Computed values

Formula & Case & Theory & Remark & Result \\
\hline
vacancy-compensated Sr-doped ZrO2 (monoclinic, P21/c) with 3.12% Sr on cation sites and 1.56% vacancies on O sites & clamped to the polar phase's (001) plane at -1% biaxial strain, in its own lowest orientation, one quasi-random Zr31SrO63 cell & r2SCAN+rVV10 & - & mean Born effective charge of Sr 2.70 e; mean Born effective charge of Zr 5.28 e; mean Born effective charge of O -2.64 e \\
strontium-doped HfO2 in the polar Pca2_1 phase, Sr on 3.12% of cation sites with compensating V_O on 1.56% of O sites & (001) film at +2% biaxial strain, one quasi-random Hf31SrO63 cell & r2SCAN+rVV10 & - & mean Born effective charge of Sr 2.63 e; mean Born effective charge of Hf 5.17 e; mean Born effective charge of O -2.58 e \\
strontium-doped Hf0.5Zr0.5O2 in the polar Pca2_1 phase, Sr on 3.12% of cation sites with compensating V_O on 1.56% of O sites & (111) film at +2% biaxial strain, one quasi-random Zr16Hf15SrO63 cell & r2SCAN+rVV10 & - & mean Born effective charge of Sr 2.62 e; mean Born effective charge of Hf 5.23 e; mean Born effective charge of Zr 5.29 e; mean Born effective charge of O -2.63 e \\
ZrO2 in the tetragonal P42/nmc structure with Sr replacing 6.25% of the cations, charge-balanced by vacancies on 3.12% of the O sites & clamped to the polar phase's (001) plane at 0% biaxial strain, in its own lowest orientation, one quasi-random Zr30Sr2O62 cell & r2SCAN+rVV10 & the tetragonal cell is distorted, and is tetragonal only on average & mean Born effective charge of Sr 2.56 e; mean Born effective charge of Zr 5.36 e; mean Born effective charge of O -2.67 e \\
Hf0.5Zr0.5O2 in the tetragonal P42/nmc structure with Sr replacing 6.25% of the cations, charge-balanced by vacancies on 3.12% of the O sites & stress-free, one quasi-random Hf15Zr15Sr2O62 cell & r2SCAN+rVV10 & the tetragonal cell is distorted, and is tetragonal only on average & mean Born effective charge of Sr 2.60 e; mean Born effective charge of Hf 5.22 e; mean Born effective charge of Zr 5.33 e; mean Born effective charge of O -2.64 e \\